DFT results

According to DFT (r2SCAN), zircon-type holmium arsenate has a lattice thermal conductivity along the a axis at 300 K from the Boltzmann transport equation with r2SCAN of 10.16 W/(m K), a lattice contribution to the thermal conductivity along b at 300 K (Boltzmann transport, r2SCAN meta-GGA) of 10.16 W/(m K), a κ_L along c at 300 K (r2SCAN-BTE) of 12.95 W/(m K), a r2SCAN BTE mean free path Λ_50 at 50% thermal conductivity accumulation at 300 K of 52.3 nm, a r2SCAN-BTE orientationally averaged lattice thermal conductivity at 300 K in the isotopically pure limit of 11.10 W/(m K) and a four-phonon contribution to the total scattering rate of heat-carrying phonons at 300 K (BTE, r2SCAN) of 5.0 %.

According to HSE06+D3, tetragonal lithium indium telluride (space group I-42d) has a net magnetization of 0.00 μB/atom.